First-principles data

N diffusion along the coincidence interface of Ru(0001) with Ti-terminated TiN(111), matched at 16:13 surface cells, rotated by 13.9°, TiN strained by 0.3% and 0.3%; GGA-PBEsol (remark: the same calculation in r2SCAN missed its lab check; an idealized interface); energy of N in the substitutional position above its ground-state configuration there: 2.01 eV; ΔE(N_i) relative to the most stable N state there: 0.00 eV
N transport along the coincidence interface of Cu(111) with Ru(0001), 13:12 coincidence cell, rotation angle 16.1°, Ru strained by -2.7% and -2.7%; r²SCAN (remark: this method missed its lab check; an idealized interface; metastable, as the host can rebuild around the defect); energy of N in the substitutional position above its ground-state configuration there: 0.69 eV
N diffusion along the Σ17 (530)[001] symmetric tilt grain boundary in bcc Mo; RPBE (remark: the same calculation in r2SCAN missed its lab check); energy of N in the substitutional position above its ground-state configuration there: 1.06 eV; ΔE(N_i) relative to the most stable N state there: 0.00 eV
N diffusion along the coincidence interface of Mo(110) with bcc Ta(110), 9:8 coincidence cell, rotation angle 19.5°, Ta strained by 1.1% and 1.1%; GGA-PBEsol (remark: the same calculation in r2SCAN missed its lab check; an idealized interface; an atom of the conductor has entered the other material); energy of N in the substitutional position above its ground-state configuration there: 1.24 eV